{"compound": "formation of Mo(OHCH2O)(OH)F2 from MoO2F2 and CH3OH via gas-phase addition", "method": "ωB97X-D3(BJ)", "net atomic charge of Mo in the product from Hirshfeld population analysis [e]": 0.83, "net atomic charge of C in the product from Hirshfeld population analysis [e]": 0.08}
{"compound": "the gas-phase addition MoO2Cl2 + HCl → MoO(OH)Cl3", "method": "ωB97X-D3(BJ)", "net atomic charge of Mo in the product from Hirshfeld population analysis [e]": 0.88}
{"compound": "the gas-phase reaction MoOCl4 + HOSiH2OSiH2OH → Mo(OSiH2OSiH2OH)(OH)Cl4", "system": "second reactant: a molecular model of a pair of neighbouring silanols; surface modeled: silica", "method": "ωB97X-D3(BJ)", "net atomic charge of Mo in the product from Hirshfeld population analysis [e]": 0.85}
{"compound": "gas-phase reaction MoOF4 + Si(NH2)(OSiH3)3 → Mo(NHSi(OSiH3)3)(OH)F4", "system": "second reactant: a molecular model of an amino group on oxide; surface modeled: silicon oxynitride", "method": "ωB97X-D3(BJ)", "net atomic charge of Mo in the product from Hirshfeld population analysis [e]": 1.06}
{"compound": "gas-phase reaction MoO2Br2 + C6H5OH → MoO(OC6H5)(OH)Br2", "system": "second reactant: a molecular model of a phenolic hydroxyl; surface modeled: an oxidised carbon mask, or a resist", "method": "ωB97X-D3(BJ)", "net atomic charge of Mo in the product from Hirshfeld population analysis [e]": 0.86}
{"compound": "the gas-phase oxidative addition MoCp(CO)(NO) + CH4 → MoH(CH3)Cp(CO)(NO)", "method": "ωB97X-D3(BJ)", "net atomic charge of Mo in the product from Hirshfeld population analysis [e]": 0.43}
{"compound": "gas-phase oxidative addition MoCp(CO)(NO) + NH3 → MoH(NH2)Cp(CO)(NO)", "method": "ωB97X-D3(BJ)", "net atomic charge of Mo in the product from Hirshfeld population analysis [e]": 0.48}
{"compound": "formation of MoO(SiH2ClO)ClI2 from MoO2I2 and SiH2Cl2 via gas-phase addition", "method": "ωB97X-D3(BJ)", "net atomic charge of Mo in the product from Hirshfeld population analysis [e]": 0.77, "net atomic charge of Si in the product from Hirshfeld population analysis [e]": 0.41}
{"compound": "gas-phase reaction MoCl5 + cyclo[OSiH2OSiH2] → Mo(OSiH2OSiH2Cl)Cl4", "system": "second reactant: a molecular model of a siloxane ring of two Si; surface modeled: silica", "method": "ωB97X-D3(BJ)", "net atomic charge of Mo in the product from Hirshfeld population analysis [e]": 0.75, "q(Si) at the reaction center of the product molecule (Hirshfeld) [e]": 0.42}
{"compound": "gas-phase reaction MoOF4 + Si(OH)2(OSiH3)2 → Mo(OSi(OH)(OSiH3)2)(OH)F4", "system": "second reactant: a molecular model of a geminal silanol; surface modeled: silica", "method": "ωB97X-D3(BJ)", "net atomic charge of Mo in the product from Hirshfeld population analysis [e]": 1.10}
{"compound": "formation of MoH(O)(OH)Br2 from MoO2Br2 and H2 via gas-phase addition", "method": "ωB97X-D3(BJ)", "net atomic charge of Mo in the product from Hirshfeld population analysis [e]": 0.77}
{"compound": "the gas-phase reaction Mo(cyclo[CH2CHCHCHCHCHCH])(CO)2 + HOSiH2OSiH2OH → MoH(cyclo[CH2CHCHCHCHCHCH])(OSiH2OSiH2OH)(CO)2", "system": "second reactant: a molecular model of a pair of neighbouring silanols; surface modeled: silica", "method": "ωB97X-D3(BJ)", "remark": "a species has a lower, rearranged form", "net atomic charge of Mo in the product from Hirshfeld population analysis [e]": 0.43}
{"compound": "the gas-phase reaction MoO2Br2 + SiH(OSiH3)3 → Mo(OSi(OSiH3)3)(OH)Br2", "system": "second reactant: a molecular model of a hydride; surface modeled: silica", "method": "ωB97X-D3(BJ)", "remark": "the new group bends back onto the metal, which a surface may not allow", "net atomic charge of Mo in the product from Hirshfeld population analysis [e]": 0.67, "q(Si) at the reaction center of the product molecule (Hirshfeld) [e]": 0.60}
{"compound": "formation of MoH(O)(OH)I2 from MoO2I2 and H2 via gas-phase addition", "method": "ωB97X-D3(BJ)", "net atomic charge of Mo in the product from Hirshfeld population analysis [e]": 0.70}
{"compound": "formation of MoO(SiH3)(OH)F2 from MoO2F2 and SiH4 via gas-phase addition", "method": "ωB97X-D3(BJ)", "net atomic charge of Mo in the product from Hirshfeld population analysis [e]": 0.90}
{"compound": "formation of MoO(SiH3)(OH)Br2 from MoO2Br2 and SiH4 via gas-phase addition", "method": "ωB97X-D3(BJ)", "net atomic charge of Mo in the product from Hirshfeld population analysis [e]": 0.70}
{"compound": "gas-phase reaction MoOF4 + Si(NH2)4 → Mo(NHSi(NH2)3)(OH)F4", "system": "second reactant: a molecular model of an amino group; surface modeled: silicon nitride", "method": "ωB97X-V", "remark": "a species has a lower, rearranged form", "net atomic charge of Mo in the product from Hirshfeld population analysis [e]": 1.03}
{"compound": "gas-phase reaction MoO2Br2 + cyclo[OSiH2OSiH2] → MoO2(OSiH2OSiH2Br)Br", "system": "second reactant: a molecular model of a siloxane ring of two Si; surface modeled: silica", "method": "ωB97X-D3(BJ)", "net atomic charge of Mo in the product from Hirshfeld population analysis [e]": 0.91, "q(Si) at the reaction center of the product molecule (Hirshfeld) [e]": 0.41}
{"compound": "the gas-phase reaction MoCp2 + SiH3OH → MoH(OSiH3)Cp2", "system": "second reactant: a molecular model of a lone silanol, in its smallest model; surface modeled: silica", "method": "ωB97X-D3(BJ)", "net atomic charge of Mo in the product from Hirshfeld population analysis [e]": 0.51}
{"compound": "gas-phase addition Mo((CH3)3CN)2(N(CH3)2)2 + NH3 → Mo((CH3)3CNH)((CH3)3CN)(N(CH3)2)2(NH2)", "method": "ωB97X-D3(BJ)", "net atomic charge of Mo in the product from Hirshfeld population analysis [e]": 0.81}
{"compound": "the gas-phase reaction MoO2Br2 + Si(OCH3)(OSiH3)3 → MoO(OSi(OSiH3)3)(CH3O)Br2", "system": "second reactant: a molecular model of a methoxy group; surface modeled: silica", "method": "ωB97X-D3(BJ)", "net atomic charge of Mo in the product from Hirshfeld population analysis [e]": 0.89, "q(Si) at the reaction center of the product molecule (Hirshfeld) [e]": 0.58}
{"compound": "the gas-phase reaction Mo(N(CH3)2)4 + cyclo[CH2SiH2CH2SiH2] → Mo(CH2SiH2CH2SiH2N(CH3)2)(N(CH3)2)3", "system": "second reactant: a molecular model of a carbosilane ring of two Si; surface modeled: a low-k organosilicate", "method": "ωB97X-D3(BJ)", "net atomic charge of Mo in the product from Hirshfeld population analysis [e]": 0.62, "q(Si) at the reaction center of the product molecule (Hirshfeld) [e]": 0.35}
{"compound": "gas-phase reaction MoCl5 + SiH3OSiOSiH3 → Mo(SiCl(OSiH3)2)Cl4", "system": "second reactant: a molecular model of a twofold Si, which is a silylene; surface modeled: silica", "method": "ωB97X-D3(BJ)", "remark": "the new group bends back onto the metal, which a surface may not allow", "net atomic charge of Mo in the product from Hirshfeld population analysis [e]": 0.51, "q(Si) at the reaction center of the product molecule (Hirshfeld) [e]": 0.41}
{"compound": "gas-phase reaction MoOCl4 + Si(OH)(OSiH3)3 → Mo(OSi(OSiH3)3)(OH)Cl4", "system": "second reactant: a molecular model of a lone silanol; surface modeled: silica", "method": "ωB97X-D3(BJ)", "net atomic charge of Mo in the product from Hirshfeld population analysis [e]": 0.86}